Computed values

With DFT (r2SCAN), we obtain for the (101) surface of tetragonal TlInTe2 (I4/mcm) (10.9 Å film) a conduction band minimum below the vacuum level of 3.94 eV.
Calculations on the (110) zinc-blende Si0.5Ge0.5 surface (9.8 Å thick hydrogen-passivated film) with HSE06@PBE yield a conduction band minimum below the vacuum level of 3.18 eV.
Calculations on the (11-20) surface of Ga3Al2P2As3 (R3m) (8.0 Å film) with PBE+D3 yield a conduction band minimum below the vacuum level of 4.14 eV.
With DFT (PBEsol), we obtain for the (11-20) InAlPBi surface (R3m, rhombohedral) (film thickness 8.6 Å) a conduction band minimum below the vacuum level of 3.92 eV.
With DFT (PBE), we obtain for the (10-10) BaSr2O3 surface (P-3m1, trigonal) (film thickness 9.6 Å) a conduction band minimum below the vacuum level of 2.09 eV.
With DFT (r2SCAN), we obtain for the (100) surface of ZrO2 (P42/nmc) (7.2 Å film) a conduction band minimum below the vacuum level of 2.19 eV. Experiment gives ZrO2 (phase not stated) an electron affinity of 2.07 eV.
Calculations on the (11-20) surface of Al2AsBi (P3m1) (4.2 Å film) with DFT (PBE) yield a conduction band minimum below the vacuum level of 3.39 eV.
With HSE06@PBE, we obtain for a (10-10) thin film of LiCl (thickness ~14 Å, F replacing the outermost Cl atoms) a conduction band minimum below the vacuum level of 1.08 eV.
Calculations on the (100) ordered Hf0.5Ti0.5O2 surface (P21, monoclinic) (film thickness 14.6 Å) with DFT (PBE) yield a conduction band minimum below the vacuum level of 4.99 eV.
With DFT (LDA), we obtain for the (100) YSc2InN4 surface (I4/mmm, tetragonal) (film thickness 4.6 Å) a conduction band minimum below the vacuum level of 2.71 eV.
With revPBE, we obtain for the (11-20) MgSnAs2 surface (R3m, rhombohedral) (film thickness 4.3 Å) a conduction band minimum below the vacuum level of 3.92 eV.
Calculations on a sheet of Janus SnSSe (P3m1) (4 layers) with PBE+D3(BJ) (remark: doubtful) yield a conduction band minimum below the vacuum level of 5.04 eV.
Calculations on a (111) slab of diamond (C) (10.3 Å thick hydrogen-passivated film) with DFT (PBE) yield a conduction band minimum below the vacuum level of 0.82 eV.
With DFT (LDA), we obtain for the (110) NaLiSe surface (F-43m, cubic) (film thickness 9.2 Å) (remark: doubtful: the cells may differ in a second way, such as a distortion that only some of them made, so their differences needn't come from the stated change) a conduction band minimum below the vacuum level of 2.06 eV.
With DFT (LDA), we obtain for the (010) InGaAlSb3 surface (Imm2, orthorhombic) (film thickness 4.4 Å) a conduction band minimum below the vacuum level of 4.04 eV.
With PBE+D3(BJ), we obtain for a free-standing 2D crystal of tolbachite (CuCl2) (layer count 4) a conduction band minimum below the vacuum level of 6.48 eV.